{"formula": "α-cristobalite SiO2(101) with 4.9 single silanols per nm²", "case": "reaction Ge-O-H* + Zr(NMe2)4 → Ge-O-Zr(NMe2)3* + HNMe2 (next cycle's ligand exchange; following O-H* + GeCl4 → O-GeCl3* + HCl and then O-GeCl3* + H2O → O-GeCl2(OH)* + HCl and then O-GeCl2(OH)* + H2O → O-GeCl(OH)2* + HCl and then O-GeCl(OH)2* + H2O → O-Ge(OH)3* + HCl; the grafted Ge is bonded to one O of the surface), 1.63 nm² cell", "xc": "HSE06-D3(BJ)//r2SCAN+rVV10", "remark": "not checked against measurements", "E(pre-reaction complex) − E(surface) − E(gas-phase reactant) [eV]": -1.53, "overall reaction energy ΔE (isolated reactants → isolated products) [eV]": -1.41, "E_rxn at the preferred site among those considered (non-interacting reactants to non-interacting products) [eV]": -1.57, "ΔE_rxn from separated reactants to products still adsorbed on the surface [eV]": -2.00, "volatile by-product desorption energy [eV]": 0.59}
{"formula": "MgO", "sg": "Fm-3m", "case": "Os on Mg's site, charge +1, spin 1/2, about D4h symmetry, nucleus: Mg with 6 O at 2.07 to 2.13 Å, 3.02 Å from the atom with the most spin, mean of 4 alike", "xc": "r2SCAN on HSE06 geometries", "remark": "the isotropic part lacks core polarization", "²⁵Mg isotropic hyperfine coupling constant [MHz]": -1.62, "²⁵Mg axial hyperfine parameter b (A∥ = a + 2b) [MHz]": -0.17}
{"formula": "Si(100)-(2×1), with one H on each dimer atom", "case": "gain peak (mostly the C-H stretch of CH bonded to two C) in the infrared difference spectrum (after less before, reacting groups only, field normal to the surface, 20 cm-1 line width) of the step Si-H* + CoCp2 → Si-C5H5* + CoH(C5H5), 1.2 nm² cell", "xc": "r2SCAN+rVV10", "remark": "the product may have lower forms", "harmonic wavenumber [cm⁻¹]": 3211}
{"formula": "amorphous phase of In-Ga-Zn-O with 1:4:1 cation stoichiometry", "case": "O atom (bonded to 1 In, 2 Ga and 1 Zn; to 2 Ga and 1 Zn without the defect; 3.25 Å from the defect) at interstitial H (charge +1; as a hydroxyl; nearest metals Ga at 2.4 Å, Zn at 2.5 Å, Ga at 3.1 Å, Ga at 3.2 Å and Ga at 3.3 Å)", "xc": "LAK on r2SCAN geometries", "remark": "such values missed their lab check; a learned potential made the glass; includes a lasting rearrangement of the glass; the sign means little, as η is near 1", "C_Q(¹⁷O) [MHz]": -4.05}
{"formula": "β-Si3N4(0001) with 6.0 NH2 and 6.0 NH per nm²", "case": "gain peak (mostly the scissor of NH2 bonded to Hf) in the infrared difference spectrum (after less before, reacting groups only, field normal to the surface, 20 cm-1 line width) of the step N-Hf(NH2)(NMe2)2* + NH3 → N-Hf(NH2)2(NMe2)* + HNMe2 (earlier: Hf(NMe2)4 binds at N-H and loses NMe2 as HNMe2, then NH3 replaces the grafted group's NMe2 with NH2, releasing HNMe2), 1.5 nm² cell", "xc": "r2SCAN+rVV10", "remark": "such values missed their lab check in r2SCAN+rVV10; the product may have lower forms", "harmonic wavenumber [cm⁻¹]": 1545}
{"formula": "wurtzite GaN", "sg": "P63mc", "case": "Cd on Ga's site next to Sn on Ga's site, charge +1, spin 1/2, about Cs symmetry, nucleus: Ga with 4 N at 1.93 to 1.95 Å, 1.95 Å from the atom with the most spin, mean of 2 alike", "xc": "PBEsol on HSE06 geometries", "C_Q(⁶⁹Ga) [MHz]": 10.3, "Voronoi spin population of the atom [electrons]": -0.001}
{"formula": "hafnium silicate", "sg": "I41/amd", "case": "interstitial potassium, at the global minimum of its migration energy profile", "xc": "r2SCAN", "remark": "not checked against measurements", "min eig(P_ij), elastic dipole tensor, q = +1, E_F − E_VBM = 0 (positive for expansion) [eV]": 8.3, "intermediate principal value of the force dipole tensor (elastic dipole, positive for dilation of the crystal) in the +1 charge state, E_F at the valence band top [eV]": 25.2, "largest principal value of the elastic dipole tensor in charge state +1 with the Fermi level at the VBM (positive for lattice expansion) [eV]": 27.1}
{"formula": "α-alumina", "case": "gallium–fluorine complex (Ga_Al–F_O), minimum-energy configuration at every charge state", "xc": "r2SCAN", "remark": "not checked against measurements", "defect relaxation volume in charge state +1 at E_F = E_VBM [Å³]": 4.4, "relaxation volume for q = +1, E_F at the CBM [Å³]": 12.4, "∂E^f/∂ε_biax, (001) plane, tensile ε > 0, q = +1, E_F = VBM [meV/%]": -34, "rate of change of the formation energy with uniaxial-stress tensile strain along [100], q = +1, Fermi energy at the valence band edge, lowest value over orientations [meV/%]": -39, "strain coefficient of the formation energy (tension positive) for uniaxial loading along [100] with free lateral relaxation, most positive over orientations, charge +1, Fermi level at E_V [meV/%]": 2}
{"formula": "cubic boron arsenide", "case": "tin hopping between interstitial positions, path: the lowest for long-range travel, charge 0", "xc": "r2SCAN", "remark": "not checked against measurements", "lowest principal value of the elastic dipole difference, saddle point minus orientation-averaged ground state (positive = expansive) [eV]": -10.5, "middle principal value of the elastic dipole difference between the transition state and the orientational average of the ground state, positive for expansion [eV]": -5.6, "max. principal value of the migration dipole tensor, transition state minus orientational average of the ground state (> 0 for expansion) [eV]": -0.7}
{"formula": "aqueous [Ce(C2H3O2)2(H2O)6]²⁺", "case": "bicapped square antiprismatic, singlet, ligand bound by 4 carboxyl O; ligand, in any protonation state: acetate", "xc": "ωB97M-V/SMD//B3LYP-D4 with no outer waters", "energy of the highest occupied molecular orbital [eV]": -11.106, "E(LUMO) (may correspond to a diffuse state) [eV]": -2.543, "Gibbs energy of solvation in a continuum solvent [kJ mol⁻¹]": -837.0, "dipole moment about the center of mass [D]": 4.46}
{"formula": "bare m-ZrO2(001) surface", "case": "etch step SF6(g) → F (on 2 Zr) + SF5 (on 1 O and 1 Zr) (SF6 breaking its S-F bond), periodic surface cell, 1.07 nm² in area", "xc": "RPBE//r2SCAN+rVV10", "remark": "not checked against measurements; a lower path may exist; the surface is metastable, as it has a lower form", "activation barrier relative to the adsorbed state [eV]": 0.94, "transition-state energy relative to the separated reactants [eV]": 1.32, "barrier height for the reverse reaction [eV]": 2.91, "max_(i<j) (E_j − E_i) along the reaction path [eV]": 1.32}
{"formula": "the reaction AlHI* → AlI* + H* on Al-terminated Ni2Al3(10-11)", "xc": "harmonic transition-state theory on optB88-vdW//rev-vdW-DF2", "remark": "the same calculation in rev-vdW-DF2 missed its lab check on barriers", "base-10 logarithm of the forward reaction rate constant in s⁻¹ at 200 °C": 10.0, "base-10 logarithm of the forward reaction rate constant in s⁻¹ at 300 °C": 10.5, "base-10 logarithm of the forward reaction rate constant in s⁻¹ at 400 °C": 10.9, "log₁₀(k_−1/s⁻¹), reverse step, per site with θ = 1 for each reacting adsorbate, T = 300 °C": 8.3}
{"formula": "unmodified β-Ga2O3(010) surface", "case": "reaction GaCl3(CO)* + CO(g) → GaCl3(CO)2* at a top Ga atom (originally bonded to 3 O), periodic surface cell, 1.37 nm² in area", "xc": "rev-vdW-DF2//r2SCAN+rVV10", "remark": "not checked against measurements; a state may be metastable; the surface is metastable, as it has a lower form", "energy change on ligand uptake [eV]": 0.10}
{"formula": "the gas-phase protolysis SiF4 + CH3C(O)OH → SiF3OC(CH3)(O) + HF", "xc": "ωB97M-V//ωB97X-D3(BJ)", "reaction enthalpy ΔH_r (298 K) [kJ mol⁻¹]": 48.9, "reaction Gibbs energy Δ_rG at 100 °C and 1 bar [kJ mol⁻¹]": 52.7, "reaction Gibbs energy Δ_rG at 200 °C and 1 bar [kJ mol⁻¹]": 53.9, "reaction Gibbs energy Δ_rG at 300 °C and 1 bar [kJ mol⁻¹]": 55.0, "reaction Gibbs energy Δ_rG at 400 °C and 1 bar [kJ mol⁻¹]": 56.1}
{"formula": "amorphous In-Ga-Zn oxide (In:Ga:Zn = 5:1:6)", "case": "O atom (neighbours Ga at 1.86 Å (which has 3 O), Zn at 1.96 Å (4 O), Zn at 2.02 Å (5 O), Zn at 2.03 Å (5 O); 2.9 Å from the defect) at an O vacancy (charge 0; the missing O was bonded to 1 In, 1 Ga and 2 Zn; nearest metals Ga at 1.4 Å, Zn at 1.6 Å, Zn at 1.7 Å, In at 2.7 Å and Zn at 3.3 Å), 1 eV broadening, energy scale calibrated to ZnO's measured peak", "xc": "LAK with a full core hole on r2SCAN geometries", "remark": "such values missed their lab check; a learned potential made the glass", "oxygen K-edge XAS onset (0.25 Mb cross-section threshold) [eV]": 532.29, "centroid energy of the O K-edge absorption spectrum between 528 and 548 eV [eV]": 538.60, "location of the 1st of 2 maxima in the O K-edge absorption cross-section [eV]": 536.2, "energy of the 2nd of 2 maxima in the oxygen K-edge X-ray absorption spectrum [eV]": 537.5}
{"formula": "Si–Ge bond cleavage in Si(OH)3-GeH3 (a cluster model of SiGe) by NH2O⁻ in aqueous solution", "case": "extra explicit waters: 3, etchant: 1 M, mechanism: associative", "xc": "ωB97M-V/SMD//B3LYP-D4", "remark": "this method missed its lab check; ωB97M-V's barriers for Ge and SiGe are far above those from measured etch rates", "Gibbs free energy barrier at 25 °C (largest rise from the reactants or any preceding minimum) [kJ mol⁻¹]": 41.6, "log₁₀(k_TST/s⁻¹) per bond (25 °C, [etchant] = 1 M)": 5.5}